At the DFT-r2SCAN level, Pd4SrSi12 in Im-3 shows a mean Bader charge (Sr) of 1.39 e, a mean Bader charge (Pd) of -1.07 e and a mean Bader charge (Si) of 0.24 e.